Calculated properties

GGA-PBEsol gives the monoclinic Sb$_5$Se$_5$S$_2$ (100) surface (#12) (d$_{slab}$ = 6.6 Å) a surface energy of 0.4 J/m2.
DFT-LDA gives the tetragonal CaYRh$_2$ (110) surface (#123) (d$_{slab}$ = 9.5 Å) (remark: doubtful: it includes the strain energy of another functional's geometry) a surface energy of 1.6 J/m2.